Calculated properties

HSE06 predicts that Sr2ZrPbO6 (P4/mmm) (cell parameters taken from Sr2TiPbO6) has a calculated direct gap E_g,dir of 3.203 eV.
PBEsol gives CuZr (Pm-3m) (uniaxial [110] strain of -1%) a density of 7.678 g/cm³, an avg. NN distance r_NN of 2.784 Å, a distance from zirconium to the closest atom in its first coordination shell of 2.784 Å, a maximum distance from Zr to its first-shell neighbors of 2.798 Å and a mean transverse normal strain of 0.408 %. When unstrained CuZr (amorphous) is measured, the density is 7.3 g/cm³ (melt-spun metallic glass ribbon).
PBEsol gives Ta2O5 (Pmmn) ((100)-plane biaxial strain: +3%, cell clamped out of plane) an avg. NN distance r_NN of 1.909 Å, a distance from tantalum to the closest atom in its first coordination shell of 1.851 Å and a maximum distance from Ta to its first-shell neighbors of 2.269 Å.
r2SCAN predicts that W2MoSi6 (C222) (-1.6% biaxial strain in the (100) plane) has a lattice parameter a of 4.619 Å, a b-axis lattice constant of 7.814 Å, a cell length c of 6.494 Å, a density of 8.958 g/cm³, an avg. NN distance r_NN of 2.527 Å and a distance from molybdenum to the closest atom in its first coordination shell of 2.540 Å.
PBEsol predicts that Ta4Ru2C3N3 (P-62m) ((10-10)-plane biaxial strain: +3%, cell clamped out of plane) (remark: doubtful) has a density of states within about 0.4 eV of the Fermi energy of 0.569 states/eV per atom.
PBE gives ReMoO6 (P2/m) a V/N of 15.0 A^3/atom.
LDA predicts that AgAlOSe (Pmm2) (at 2 GPa) has a calculated bandgap of 0.00 eV.
PBE predicts that Pd3Zn3Al2 (Pmm2) (at p = 6 GPa) has a maximum distance from Pd to its first-shell neighbors of 2.826 Å and a relative change in volume ΔV/V_0 of -4.289 %.